Calculated properties

According to rev-vdW-DF2, SiH2I2 adsorbed at 4.0 N(CH3)2 nm⁻² precoverage on the Si-terminated tetragonal MoSi2(112) surface (A = 1.24 nm²) (remark: this method missed its lab check on clean surfaces) has a surface binding energy of the adsorbate, Eb (negative if bound) of -0.41 eV and an adsorption energy difference from the bare surface (positive if weaker) of 0.23 eV.

At the binary-encounter-Bethe (BEB) theory on Hartree-Fock orbitals with an ωB97M-V threshold level, gaseous ZnClBr (name: bromochlorozinc) (remark: this method missed its lab check) shows a total electron-impact ionization cross section at the peak of 9.63 Å².

According to r²SCAN+rVV10//rev-vdW-DF2, the surface reaction CH3NC(CH3)O* + O* ⟶ CH3C(O)NCH2* + OH* on the Cu(111) slab (remark: not checked against measurements) has a surface reaction energy ΔE, each adsorbate in its own cell of 0.08 eV.

At the harmonic transition-state theory on optB88-vdW//rev-vdW-DF2 level, the surface step Pt(PF3)* → Pt* + PF3* on the Si-terminated (011) facet of PtSi (axis convention b < a < c) at 10.1 Si/nm² precoverage (A = 1.58 nm²) (remark: the same calculation in rev-vdW-DF2 missed its lab check on clean surfaces' barriers; the saddle has no imaginary mode on a rigid slab) shows a log10 k_fwd (s⁻¹) at 200 °C of 0.0, a log10 k_fwd (s⁻¹) at 300 °C of 2.4 and a log10 k_fwd (s⁻¹) at 400 °C of 4.1.

According to LAK ΔSCF on r²SCAN geometries, an O atom (neighbours Ga at 1.84 Å (which has 4 O), Ga at 1.86 Å (4 O), In at 2.16 Å (5 O); 3.61 Å from the defect) at an O vacancy (charge +2; the missing O was bonded to 1 In and 2 Ga; nearest metals Ga at 1.8 Å, In at 1.9 Å, Ga at 2.9 Å, Ga at 3.2 Å and In at 3.7 Å) in amorphous InGaO_x (In/Ga = 1/1) (remark: not checked against measurements; a learned potential made the glass; without the cell's charged background, about 0.2 eV higher per unit of positive charge) has an O 1s core-level shift (CLS) from the mean O binding energy in the pristine film of 0.58 eV.

According to r2SCAN, an interstitial Co atom in O3 Pb1 Zr1 [Pbam] has a cobalt Bader net charge at a total defect charge of -3 of -0.33 e.

According to HSE06 on r²SCAN geometries, an O atom (bonded to 1 In, 1 Ga and 2 Zn; 2.99 Å from the defect) at an O vacancy (charge 0; the missing O was bonded to 1 Ga and 2 Zn; nearest metals Zn at 1.3 Å, Ga at 1.6 Å, Ga at 2.8 Å, Zn at 2.9 Å and Zn at 3.4 Å) in amorphous indium gallium zinc oxide with an atomic ratio of In:Ga:Zn = 1:3:6 (remark: such values missed their lab check; a learned potential made the glass) has a ¹⁷O quadrupole coupling constant (C_Q) of 1.64 MHz.

At the HSE06 on r²SCAN geometries level, an O atom (bonded to 2 In and 2 Ga; to 1 In and 2 Ga without the defect; 2.57 Å from the defect) at an O vacancy holding one H (charge -1; as H on metal; the missing O was bonded to 1 In and 3 Ga; nearest metals Ga at 1.7 Å, Ga at 1.9 Å, Ga at 2.2 Å, In at 2.5 Å and Ga at 3.4 Å) in amorphous InGaO_x (In/Ga = 1/2) (remark: such values missed their lab check; a learned potential made the glass; it may ionize in a larger cell; metals trap two of the electrons, and in HSE06 such forms are almost never as stable as charge +1) shows a ¹⁷O quadrupole coupling constant (C_Q) of 2.25 MHz.

At the rev-vdW-DF2 level, the reaction Co(acac)2* → Co(CH3C(O)CC(CH3)O)(acac)* + H* on Co/Si-terminated CoSi2(110) (acac: acetylacetonate) shows a r(C···H) of the scissile bond in the transition structure of 1.83 Å, a magnitude of the TS imaginary frequency with the slab atoms held fixed of 625 cm⁻¹, a q_Bader(ads) at the TS of -2.32 e and a zero-point energy contribution to the forward activation barrier of -0.21 eV.

At the HSE06 level, Ca on the Ga site adjacent to a Ga vacancy in alpha-GaN (M_tot = 1 μ_B at q = +1, M_tot = 0 μ_B at q = 0) (remark: the same atoms are lower as another defect; such energies were too low in their lab check) shows an Eem for electron capture at q = +1 (vertical, if radiative) of 1.59 eV, an optical ionization energy (vertical) for electron detrapping from charge 0 of 2.84 eV, a vertical luminescence energy for valence-band hole capture, initial defect charge 0 of 0.37 eV and a vertical absorption energy for exciting a valence band electron to the defect at charge +1 of 1.62 eV.

At the HSE06 level, Pb on the Dy site in Dy2 O3 [Ia-3] (Wyckoff 8a site, 6-fold coordinated by O, mean neighbour distance 2.28 Å) (remark: spin-orbit coupling matters here, and is left out; the host's gap may be too narrow; this method missed its lab check; 4f levels left out) shows an ε(+/-) − Ev of 2.70 eV and an Ec − ε(+/-) of 2.76 eV.

At the r²SCAN+rVV10 level, a freestanding (111)-oriented monoclinic Hf0.5Zr0.5O2 (P21/c) thin film with a thickness of 5 cation layers (plane-by-plane Hf/Zr alternation, 1 × (3 O exchanged for 2 N) per surface, cell area 49 Å²) (remark: not checked against measurements) shows a percent change in the distance between cation planes 1 and 2 with respect to the bulk (counting from the side with the higher vacuum level) of -0.8 %, a percent change in the distance between cation planes 2 and 3 with respect to the bulk (counting from the side with the higher vacuum level) of 0.1 %, a percent change in the distance between cation planes 3 and 4 with respect to the bulk (counting from the side with the higher vacuum level) of 0.1 % and a percent change in the distance between cation planes 4 and 5 with respect to the bulk (counting from the side with the higher vacuum level) of -0.9 %.

According to rev-vdW-DF2, CHOH on Ru(10-15) in the presence of preadsorbed Cp (1.8 × 10¹⁴ cm⁻²) (A = 1.69 nm²) (remark: this method missed its lab check on clean surfaces) has a formation energy relative to CH4(g), H2O(g) and H2(g) of 0.79 eV.

At the CCSD(T)//ωB97X-D3(BJ) level, the gas-phase dissociative electron attachment e⁻ + SiMe3(nBu) → SiMe2(nBu)⁻ + CH3 (remark: not checked against measurements) shows a 0 K thermochemical threshold energy of 2.95 eV.

According to r²SCAN + T-matrix and Boltzmann transport, Pd on the Mg site in Mg1 O1 [Fm-3m] (neutral defect with 2 unpaired electrons, concentration 1 × 10²⁰ cm⁻³) (remark: this method missed its lab check; leaves out scattering by the defect's spin or reorientation) has a κL at 200 K of 58.7 W m-1 K-1, a κL at 400 K of 31.3 W m-1 K-1 and a κL at 600 K of 20.6 W m-1 K-1.

At the ωB97X-D3(BJ) level, the gas-phase reaction WCl5 + SiH3OH → W(OSiH3)Cl4 + HCl (second reactant: a molecular model of a lone silanol, in its smallest model; surface modeled: silica) shows a r_W–O (new bond in product 1) of 1.80 Å, a Mayer bond order between the newly bonded W and O atoms in the first product of 1.26, a Hirshfeld charge of W in the first product of 0.60 e, a new H–Cl bond length in the second product of 1.28 Å and a MBO of the newly formed H–Cl bond in product 2 of 0.99.